Computed values

Ba₃Al(BO₃)₃ (R3̄), Mg_{Al}, site 3a at 0 0 0 by r²SCAN with HSE06 band edges (remark: further charges may be stable) -> PL FWHM (300 K, electron capture, initial charge 0) 0.77 eV
ErPS (Pnma), (100) surface, ending in P over ErS, from the bulk band edges by r2SCAN (remark: 4f levels left out) -> ionization potential 4.46 eV
Ta4Co5As5 (I-4), Ge on As's site, site 8g at 0.09 0.21 0.75, in the growth that favours it most by r²SCAN with HSE06 band edges -> formation energy ΔE_f with the Fermi level at the center of the bandgap 0.57 eV
In2SnO5 (Cmcm), O vacancy, site 8f at 0 0.05 0.12, in the growth that favours it most by r²SCAN with HSE06 band edges -> formation energy ΔE_f with the Fermi level at the center of the bandgap -0.73 eV
Pt8Al21 (I41/a), (101) surface, ending in Al over PtAl2 by r2SCAN -> outward displacement of the outermost Al atoms relative to the slab centre -0.18 angstrom
orthorhombic germanium(II) sulfide, Ga_{Ge} by r²SCAN+rVV10 with HSE06 band edges -> no-phonon line energy for electron trapping by the defect in charge state 0 1.05 eV, Franck–Condon relaxation energy on electron trapping by the 0 charge state 0.28 eV, mean phonon energy of the q → q − 1 electron-capture transition with q = 0 29 meV, lower bound on the Huang–Rhys factor S for electron capture in charge state 0 9.8, classical nonradiative multiphonon (NMP) barrier for electron capture in charge state 0 0.52 eV, photoluminescence peak energy for radiative recombination of a conduction-band electron with the defect in charge state 0 0.76 eV
LaPt2Zn3 (P6/mmm), (10-11) surface, ending in half a plane of Zn over Pt by r2SCAN -> azimuthally averaged tensile surface stress 1.3 N/m
delafossite CuFeO2 (R-3m), (01-12) surface, ending in O over CuFe, from the bulk band edges by r²SCAN+U -> electron affinity (EA) 4.16 eV